Simulation summary

Q: What does HSE06+D3 give for POF (P21)?
A: The minimum first-shell coordination distance d_min of O is 1.605 angstrom and the largest O–ligand distance in the first coordination shell is 1.642 angstrom.

Q: What does r2SCAN+D3(BJ) give for beta-V2O5 (P2_1/m, No. 11)?
A: The minimum first-shell coordination distance d_min of O is 1.575 angstrom and the largest O–ligand distance in the first coordination shell is 1.873 angstrom.

Q: What does r²SCAN give for α-Al2SrO4?
A: The minimum first-shell coordination distance d_min of O is 1.743 angstrom and the largest O–ligand distance in the first coordination shell is 1.770 angstrom.

Task: estimate the HSE06 result for B-Ta2O5.
Answer: minimum first-shell coordination distance d_min of O 1.834 angstrom and largest O–ligand distance in the first coordination shell 2.147 angstrom

Q: What does HSE06 give for R-Nb2O5 (C2/m, No. 12)?
A: The minimum first-shell coordination distance d_min of O is 1.756 angstrom and the largest O–ligand distance in the first coordination shell is 2.185 angstrom.